First-principles data

compound  case  method  remark  initial-state O 1s binding-energy shift (relative to its element's mean in the defect-free film) [eV]  initial-state O 1s binding-energy shift (relative to the same atom without the defect) [eV]
amorphous InGaZnO4 (cooled at 270 K/ps)  O atom (bonded to 3 In; 2.89 Å from the defect) at an O vacancy holding one H (charge +1; as H on metal; the missing O was bonded to 2 In and 2 Zn; nearest metals Zn at 1.7 Å, Zn at 2.0 Å, In at 2.1 Å, In at 3.0 Å and In at 3.5 Å)  DFT-r2SCAN  not checked against measurements; a learned potential made the glass; without the cell's charged background, about 0.2 eV higher per unit of positive charge; with the core hole its sign may differ  -0.52  0.08